First-principles data

Compound	Space group	System	Method	Remark	Result	observed
rhombohedral Ga₂PSb	R3m	+1.2% [0001] uniaxial strain	PET-MAD-S 1.6 (machine-learned potential)	-	volume 25 Å³ per atom	-
orthorhombic NbTaAsP	Pmm2	(001) biaxial strain, ε = -2%	SevenNet-l3i5 (machine-learned potential)	-	volume 17 Å³ per atom	-
Rh2Cu3	R-3m	+1% biaxial strain in the (0001) plane	HSE06	-	computed band gap 0.0 eV	-
rhombohedral Mn₃Cd₅Se₄Te₄	R3m	in the unit cell of Cd₅Zn₃Se₄Te₄	PBEsol	-	mean distance to the nearest neighbour 2.621 Å; mean distance from the Mn site to its 4 nearest neighbours 2.602 Å	-
tetragonal SnMgAu₂Sr	I-4m2	-	PBEsol	-	resistivity times mean free path, ρλ (in the basal plane) 12.40 10⁻¹⁶ Ω m²; resistivity times mean free path, ρλ (along c) 15.17 10⁻¹⁶ Ω m²; Poisson's ratio (Hill average) 0.374; longitudinal speed of sound in a polycrystal 3.240 km/s; transverse speed of sound in a polycrystal 1.454 km/s; elastic Debye temperature 170.1 K	-
cubic AlIrW₆	Pm-3	-	PET-OMat-S (machine-learned potential)	-	volume 16 Å³ per atom	-
rhombohedral GeSn₂S₃Se₃	R3	-	HISS	-	computed smallest direct gap 1.923 eV	-
tetragonal Cu₃Pd	I4/mmm	-	BEEF-vdW	-	computed band gap 0.0 eV	Cu3Pd (Fm-3m): band gap = 0 eV (a metal, no gap)
cubic WHf	Fd-3m	-	PBEsol	-	lowest optical phonon at the zone centre (negative if imaginary) 111.5 cm⁻¹	-
trigonal InLiRbCsH₆	P3m1	(0001) biaxial strain, ε = +1.6%	r²SCAN	-	energy relative to the unstrained cell 1.223 meV/atom; mean in-plane stress, positive in tension 0.689 GPa	-
CaLaAsS	R3m	-	HSE06	-	volume 27 Å³ per atom	-
cubic InRhTiMg	F-43m	in the unit cell of MgTiRhAl	DD-r2SCANH	-	computed band gap 1.0 eV	-
TaRh2	P63/mmc	-	r2SCAN+SOC	-	volume 15 Å³ per atom	-
trigonal Bi₂Ca₂Ba	P-3m1	-	PBEsol	-	computed smallest direct gap 1.181 eV	-
LiRuBr6	R-3	-	HSE06	not the ground state	shear modulus (Hill average) 6.34 GPa; Young's modulus (Hill average) 16.40 GPa; elastic constant C11 21.28 GPa; elastic constant C12 7.28 GPa; elastic constant C13 8.41 GPa; elastic constant C33 29.71 GPa	-
rhombohedral In₂Ga₃AsBi₄	R3m	-	r²SCAN	-	density 6.880 g/cm³; mean distance to the nearest neighbour 2.703 Å; lattice constant a 4.522 Å; lattice constant c 55.19 Å; mean distance from the Bi site to its 4 nearest neighbours 2.795 Å	-
orthorhombic AuRb₂Cl	Cmcm	-2.4% [010] uniaxial strain	HSE06	-	volume 38 Å³ per atom	-
trigonal BeCaSbH	P3m1	-	AM05	without LO-TO splitting	highest zone-center phonon 1482 cm⁻¹	-
rhombohedral ZnPb₄S₃Se₂	R3m	-	HSE06	-	computed smallest direct gap 1.237 eV	-
tetragonal Bi₄Zr₄ZnMg₃	I4mm	-	optB86b-vdW	doubtful: it includes the strain energy of another functional's geometry	formation energy -0.4 eV per atom	-
monoclinic AlNi	C2/m	-	PBEsol	-	computed band gap 0.0 eV	AlNi (CsCl structure, Pm-3m): band gap = 0 eV (metallic, no gap)
trigonal Zn₂HgCd₅Se₈	P3m1	-	PET-OMAD-S (machine-learned potential)	-	elastic constant C44 14.25 GPa; Poisson's ratio (Hill average) 0.360; longitudinal speed of sound in a polycrystal 3.556 km/s; transverse speed of sound in a polycrystal 1.661 km/s; elastic Debye temperature 186.2 K	-
monoclinic Y₂H₂SeS₃	Pm	-	rVV10	-	electron effective mass 1.05 electron masses	-
orthorhombic TaBiO₄	Cmc2₁	-	r2SCAN+D3(BJ)-ATM	-	mean electronic relative permittivity 5.493; long-wavelength refractive index (mean over directions) 2.344	-